Compound; Space group; System; Functional; Remark; Result
2H-MoS2 (P63/mmc) with a substitutional N_S density of 7.7×10²⁰ cm⁻³ (2.08% of the S sublattice); -; layered bulk crystal, periodically repeated neutral dopants, lattice parameters fixed at the undoped r2SCAN+rVV10 values; r²SCAN on r²SCAN+rVV10 geometries; the same calculation in HSE06 missed its lab check; spin-orbit correction to the optical mass of the rigid-band host at equal hole concentration 0.0 %
ZnSe; F-43m; zinc vacancy in the selenium core of the 30° Shockley partial, b = 1/6⟨112⟩, ξ ∥ ⟨110⟩, slip plane (111), lowest-energy core configuration found, one defect every 16.0 Å along the line; r2SCAN meta-GGA; "this method missed its lab check in Si; the core shifts or is rebuilt, so it depends on the defects' spacing"; "defect–dislocation binding energy at EF = EV + 0.59 eV, positive for attraction 1.18 eV; defect–dislocation binding energy at EF = EV + 1.77 eV, positive for attraction -0.36 eV"